Relaxed structures from a DFT study of MoF3 adsorbed on Si-terminated Mo3Si(110) precovered with 17.7 Si per nm²

They can include metastable forms and reference structures, such as a clean host or a free molecule. Learned potentials proposed many of the starting structures, and made any amorphous part.

A slab (F3Mo49Si48), relaxed in rev-vdW-DF2 with the first 32 atoms held:
100
Lattice="11.9807 0 0 -3.9936 11.2955 0 0 0 25" pbc="T T F"
Si 5.99 0 6
Si 9.984 1.412 6
Si 1.997 2.824 6
Si 5.99 4.236 6
Si -1.997 5.648 6
Si 1.997 7.06 6
Si 5.99 8.472 6
Si -1.997 9.884 6
Mo 0.499 0.706 6.865
Mo 3.494 0.706 6.865
Mo -0.499 3.53 6.865
Mo 8.486 3.53 6.865
Mo 4.493 6.354 6.865
Mo 7.488 6.354 6.865
Mo 0.499 9.178 6.865
Mo 3.494 9.178 6.865
Mo 7.987 0.706 7.729
Mo 5.99 2.118 7.729
Mo 3.994 3.53 7.729
Mo 1.997 4.942 7.729
Mo 0 6.354 7.729
Mo -1.997 7.766 7.729
Mo 7.987 9.178 7.729
Mo 5.99 10.589 7.729
Mo 1.498 2.118 8.594
Mo 10.483 2.118 8.594
Mo 6.489 4.942 8.594
Mo 9.485 4.942 8.594
Mo 2.496 7.766 8.594
Mo 5.491 7.766 8.594
Mo -1.498 10.589 8.594
Mo 1.498 10.589 8.594
Si 3.985 9.859 9.446
Si 0.014 0.018 9.475
Si 3.964 1.391 9.472
Si 8 2.838 9.455
Si -0.004 4.227 9.45
Si 4.002 5.654 9.457
Si 7.976 7.041 9.457
Si 0.004 8.48 9.454
Mo 9.463 0.658 10.286
Mo 6.517 0.751 10.285
Mo 5.458 3.475 10.28
Mo 2.531 3.575 10.309
Mo 1.465 6.297 10.29
Mo -1.453 6.408 10.298
Mo -2.533 9.152 10.305
Mo 6.516 9.216 10.293
Mo 0.006 2.144 11.174
Mo 10.009 3.543 11.17
Mo 7.993 4.917 11.175
Mo 5.982 6.321 11.195
Mo 3.983 7.726 11.188
Mo 1.987 9.179 11.156
Mo -0.02 10.572 11.178
Mo 1.965 0.683 11.268
Mo 8.405 7.664 12.063
Mo 4.453 10.442 12.082
Mo 4.436 2.063 12.165
Mo 7.593 2.148 12.162
Mo 0.474 4.883 12.192
Mo 3.544 5.025 12.209
Mo -0.518 7.864 12.164
Mo 7.513 10.676 12.203
Si 1.841 7.055 12.645
Si 6.099 0.112 12.718
Si 9.946 1.298 12.731
Si 2.038 2.923 12.739
Si 5.937 4.109 12.711
Si -1.912 5.733 12.671
Si 6.102 8.506 12.727
Si -2.147 9.718 12.805
Si 3.321 0.398 13.511
Si 0.827 9.564 13.479
Si -0.933 3.244 13.62
Si 7.304 5.904 13.583
Si 4.83 6.588 13.643
Si 3.301 8.859 13.556
Si 0.529 1.189 13.664
Si 8.655 3.804 13.691
Si 8.099 0.629 14.317
Si 5.841 10.346 14.35
Si 5.957 2.114 14.354
Si 3.922 3.603 14.404
Si 2.21 5.535 14.404
Si 8.186 7.821 14.732
Si 8.269 10.23 14.718
Si -1.693 6.62 14.826
Si 1.751 2.763 15.227
Si 0.14 4.687 15.15
Si -0.096 8.271 15.19
Si 6.107 4.372 15.323
Si 2.035 11.157 15.3
Si 5.778 8.042 15.368
Si -1.252 10.392 15.355
Si 2.361 7.755 15.501
Mo 0.938 0.698 16.291
F 11.068 1.217 16.379
F -0.83 11.282 16.748
F 0.886 0.208 18.111

A slab (F3Mo49Si48), relaxed in rev-vdW-DF2 with the first 32 atoms held:
100
Lattice="11.9807 0 0 -3.9936 11.2955 0 0 0 25" pbc="T T F"
Si 5.99 0 6
Si 9.984 1.412 6
Si 1.997 2.824 6
Si 5.99 4.236 6
Si -1.997 5.648 6
Si 1.997 7.06 6
Si 5.99 8.472 6
Si -1.997 9.884 6
Mo 0.499 0.706 6.865
Mo 3.494 0.706 6.865
Mo -0.499 3.53 6.865
Mo 8.486 3.53 6.865
Mo 4.493 6.354 6.865
Mo 7.488 6.354 6.865
Mo 0.499 9.178 6.865
Mo 3.494 9.178 6.865
Mo 7.987 0.706 7.729
Mo 5.99 2.118 7.729
Mo 3.994 3.53 7.729
Mo 1.997 4.942 7.729
Mo 0 6.354 7.729
Mo -1.997 7.766 7.729
Mo 7.987 9.178 7.729
Mo 5.99 10.589 7.729
Mo 1.498 2.118 8.594
Mo 10.483 2.118 8.594
Mo 6.489 4.942 8.594
Mo 9.485 4.942 8.594
Mo 2.496 7.766 8.594
Mo 5.491 7.766 8.594
Mo -1.498 10.589 8.594
Mo 1.498 10.589 8.594
Si 0.002 4.228 9.448
Si 0.008 8.491 9.433
Si 3.979 9.863 9.438
Si -0.001 0.009 9.462
Si 3.986 1.4 9.457
Si 7.984 2.835 9.474
Si 4.012 5.643 9.455
Si 7.967 7.033 9.458
Mo 9.443 0.655 10.286
Mo 6.539 0.774 10.334
Mo 5.466 3.463 10.33
Mo 2.539 3.568 10.31
Mo 1.467 6.299 10.279
Mo -1.476 6.39 10.281
Mo -2.539 9.145 10.282
Mo 6.506 9.21 10.295
Mo 9.988 3.555 11.131
Mo 1.983 9.194 11.135
Mo 1.978 0.689 11.203
Mo 0.005 2.127 11.16
Mo 8.005 4.924 11.227
Mo 5.97 6.333 11.203
Mo 3.957 7.719 11.162
Mo -0.006 10.618 11.177
Mo -0.446 7.874 12.027
Mo 0.469 4.865 12.132
Mo 8.381 7.695 12.083
Mo 4.417 10.43 12.084
Mo 4.402 2.05 12.202
Mo 3.526 5.011 12.175
Mo 7.508 10.639 12.216
Mo 7.648 2.179 12.351
Si 6.058 0.091 12.725
Si 9.952 1.274 12.676
Si 1.975 2.901 12.746
Si 6.02 4.165 12.738
Si 1.862 7.045 12.667
Si 6.02 8.451 12.731
Si -2.061 9.729 12.738
Si -1.864 5.84 12.775
Si -1.06 3.293 13.518
Si 3.193 0.349 13.65
Si 0.472 1.139 13.614
Si 3.29 8.835 13.614
Si 0.702 9.581 13.565
Si 7.735 5.925 13.723
Si 4.947 6.399 13.695
Si 8.001 0.411 14.317
Si 8.216 8.942 14.317
Si 6.004 10.475 14.342
Si 5.918 2.12 14.377
Si 3.768 3.428 14.409
Si 2.324 5.512 14.428
Si 8.68 3.367 14.534
Si -0.551 7.853 14.682
Si 0.321 4.457 14.993
Si 5.936 4.652 15.15
Si -1.761 5.759 15.192
Si 5.306 8.297 15.177
Si 1.682 2.393 15.335
Si -1.696 9.962 15.291
Si 1.886 7.788 15.353
Si 1.899 11.15 15.357
F 8.907 2.439 15.927
Si 7.367 7.471 16.137
Mo 8.092 5.155 16.244
F 7.575 8.318 17.512
F 8.265 4.846 18.087

A slab (F3Mo49Si48), relaxed in rev-vdW-DF2 with the first 32 atoms held:
100
Lattice="11.9807 0 0 -3.9936 11.2955 0 0 0 25" pbc="T T F"
Si 5.99 0 6
Si 9.984 1.412 6
Si 1.997 2.824 6
Si 5.99 4.236 6
Si -1.997 5.648 6
Si 1.997 7.06 6
Si 5.99 8.472 6
Si -1.997 9.884 6
Mo 0.499 0.706 6.865
Mo 3.494 0.706 6.865
Mo -0.499 3.53 6.865
Mo 8.486 3.53 6.865
Mo 4.493 6.354 6.865
Mo 7.488 6.354 6.865
Mo 0.499 9.178 6.865
Mo 3.494 9.178 6.865
Mo 7.987 0.706 7.729
Mo 5.99 2.118 7.729
Mo 3.994 3.53 7.729
Mo 1.997 4.942 7.729
Mo 0 6.354 7.729
Mo -1.997 7.766 7.729
Mo 7.987 9.178 7.729
Mo 5.99 10.589 7.729
Mo 1.498 2.118 8.594
Mo 10.483 2.118 8.594
Mo 6.489 4.942 8.594
Mo 9.485 4.942 8.594
Mo 2.496 7.766 8.594
Mo 5.491 7.766 8.594
Mo -1.498 10.589 8.594
Mo 1.498 10.589 8.594
Si 4.01 5.659 9.449
Si 3.989 9.862 9.439
Si 0.019 0.014 9.489
Si 3.962 1.388 9.475
Si 8.001 2.839 9.46
Si -0.008 4.223 9.454
Si 7.976 7.046 9.462
Si 0.003 8.491 9.451
Mo 9.471 0.657 10.293
Mo 6.52 0.75 10.283
Mo 5.452 3.474 10.281
Mo 2.534 3.575 10.293
Mo 1.472 6.29 10.276
Mo -1.464 6.411 10.286
Mo -2.54 9.151 10.309
Mo 6.532 9.227 10.301
Mo 1.981 9.181 11.149
Mo 0 2.131 11.172
Mo 10.01 3.542 11.185
Mo 7.998 4.927 11.186
Mo 5.995 6.328 11.19
Mo 3.988 7.74 11.173
Mo -0.017 10.595 11.193
Mo 1.962 0.684 11.3
Mo 8.416 7.663 12.128
Mo -0.455 7.854 12.101
Mo 4.44 10.44 12.076
Mo 4.438 2.04 12.18
Mo 7.584 2.147 12.157
Mo 0.472 4.882 12.18
Mo 3.558 5.042 12.171
Mo 7.509 10.697 12.301
Si 1.865 7.049 12.623
Si 6.101 0.103 12.713
Si 9.926 1.3 12.74
Si 2.043 2.949 12.707
Si 5.942 4.096 12.699
Si -1.883 5.736 12.662
Si 6.1 8.501 12.697
Si -2.101 9.709 12.783
Si 3.25 8.875 13.549
Si 0.715 9.672 13.504
Si -0.85 3.187 13.627
Si 7.282 5.873 13.602
Si 4.819 6.612 13.608
Si 3.183 0.555 13.703
Si 0.647 1.167 13.746
Si 8.699 3.783 13.672
Si 8.059 0.644 14.328
Si 5.713 10.276 14.319
Si 5.942 2.107 14.378
Si 3.966 3.666 14.358
Si 2.212 5.508 14.367
Si 8.062 7.895 14.745
Si -1.913 6.623 14.815
Si 8.219 10.283 14.818
Si 0.01 7.942 14.926
Si 1.802 2.887 15.146
Si -1.307 9.951 15.148
Si 0.123 4.708 15.168
Si 6.105 4.364 15.345
Si 1.961 11.141 15.31
Si 5.669 8.031 15.407
Si 2.408 7.688 15.501
Mo 1.82 0.675 16.181
F 7.712 11.018 16.307
F 3.636 1.183 16.704
F 1.35 0.816 17.995

A slab (F3Mo49Si48), relaxed in rev-vdW-DF2 with the first 32 atoms held:
100
Lattice="11.9807 0 0 -3.9936 11.2955 0 0 0 25" pbc="T T F"
Si 5.99 0 6
Si 9.984 1.412 6
Si 1.997 2.824 6
Si 5.99 4.236 6
Si -1.997 5.648 6
Si 1.997 7.06 6
Si 5.99 8.472 6
Si -1.997 9.884 6
Mo 0.499 0.706 6.865
Mo 3.494 0.706 6.865
Mo -0.499 3.53 6.865
Mo 8.486 3.53 6.865
Mo 4.493 6.354 6.865
Mo 7.488 6.354 6.865
Mo 0.499 9.178 6.865
Mo 3.494 9.178 6.865
Mo 7.987 0.706 7.729
Mo 5.99 2.118 7.729
Mo 3.994 3.53 7.729
Mo 1.997 4.942 7.729
Mo 0 6.354 7.729
Mo -1.997 7.766 7.729
Mo 7.987 9.178 7.729
Mo 5.99 10.589 7.729
Mo 1.498 2.118 8.594
Mo 10.483 2.118 8.594
Mo 6.489 4.942 8.594
Mo 9.485 4.942 8.594
Mo 2.496 7.766 8.594
Mo 5.491 7.766 8.594
Mo -1.498 10.589 8.594
Mo 1.498 10.589 8.594
Si 0.003 8.481 9.444
Si 3.987 9.848 9.436
Si 0 0.001 9.48
Si 3.974 1.403 9.452
Si 8 2.846 9.469
Si -0.01 4.225 9.459
Si 4.011 5.661 9.456
Si 7.966 7.044 9.471
Mo 9.471 0.652 10.282
Mo 6.515 0.753 10.267
Mo 5.461 3.486 10.277
Mo 2.536 3.583 10.292
Mo 1.459 6.297 10.297
Mo -1.461 6.418 10.294
Mo -2.555 9.137 10.301
Mo 6.524 9.216 10.331
Mo 1.997 0.68 11.177
Mo 0.01 2.114 11.172
Mo 10.004 3.533 11.174
Mo 8.001 4.947 11.209
Mo 5.999 6.357 11.234
Mo 3.978 7.71 11.184
Mo 1.985 9.149 11.157
Mo 0.008 10.575 11.159
Mo 4.404 10.449 12.01
Mo 4.428 2.026 12.149
Mo -0.451 7.821 12.14
Mo 7.573 2.137 12.167
Mo 0.462 4.851 12.175
Mo 3.542 5.031 12.16
Mo 8.41 7.765 12.173
Mo 7.503 10.729 12.335
Si 6.061 0.092 12.685
Si 9.884 1.301 12.703
Si 2.042 2.912 12.688
Si 5.907 4.101 12.71
Si -1.947 5.759 12.655
Si 1.876 7.004 12.718
Si -1.978 9.795 12.664
Si 6.033 8.582 12.797
Si 3.33 8.861 13.543
Si 0.753 9.606 13.501
Si 3.185 0.507 13.627
Si 7.277 5.903 13.595
Si 0.538 1.252 13.656
Si -0.959 3.269 13.696
Si 8.625 3.806 13.686
Si 4.86 6.57 13.702
Si 8.047 0.404 14.278
Si 6.039 2.093 14.356
Si 3.91 3.466 14.384
Si 2.338 5.394 14.438
Si 8.471 9.507 14.426
Si 6.161 10.651 14.578
Si -1.419 6.413 14.824
Si 0.239 4.691 15.177
Si 8.209 7.332 15.194
Si -0.065 8.252 15.182
Si 6.031 4.355 15.325
Si 1.912 11.137 15.288
Si 2.07 2.096 15.352
Si 2.369 7.689 15.411
Si 5.781 8.281 15.35
Si -1.399 10.33 15.481
F 10.826 0.368 15.867
Mo -0.249 2.353 15.946
F 0.342 4.373 16.875
F 11.035 2.211 17.694
